First-principles data

[MACE-MPA-0 (machine-learned potential)] GaCoPdHf (F4̄3m, No. 216): lowest optical phonon frequency at Γ (imaginary shown as negative) = 124.9 cm⁻¹
[MACE-MPA-0 (machine-learned potential)] MgCdPd4Ga2 (P4/mmm): lowest optical phonon frequency at Γ (imaginary shown as negative) = 80.94 cm⁻¹
[r2SCAN] RhAuBaP₂ (I4̄m2, No. 119): lowest optical phonon frequency at Γ (imaginary shown as negative) = 41.01 cm⁻¹
[SevenNet-0 (machine-learned potential)] LuAsSb (P4/nmm, No. 129): lowest optical phonon frequency at Γ (imaginary shown as negative) = -59.32 cm⁻¹
[PBEsol] IrHfSi (Pnma, No. 62): lowest optical phonon frequency at Γ (imaginary shown as negative) = 91.50 cm⁻¹
[SevenNet-l3i5 (machine-learned potential)] VHfAl₂N₄ (R3m, No. 160): lowest optical phonon frequency at Γ (imaginary shown as negative) = 110.6 cm⁻¹
[PET-OMat-S (machine-learned potential)] CoRh₂Sr₂ (Immm, No. 71): lowest optical phonon frequency at Γ (imaginary shown as negative) = 81.53 cm⁻¹
[PBEsol] TiRb₂Br₄I₂ (C2/m, No. 12): lowest optical phonon frequency at Γ (imaginary shown as negative) = 12.23 cm⁻¹